Ta2C (ditantalum carbide) in P-3m1, #164, Cd impurity, rich limits set by the pure elements or spontaneous vacancies, ignoring other compounds / PBEsol on r2SCAN geometries (remark: the same calculation in r2SCAN missed its lab check) / equilibrium activation energy Q for diffusion via Ta vacancies in the Ta-rich limit, measured from its lowest-energy site 8.50 eV / activation energy for Ta-vacancy-mediated diffusion at equilibrium under C-rich conditions, referenced to the most stable site 7.50 eV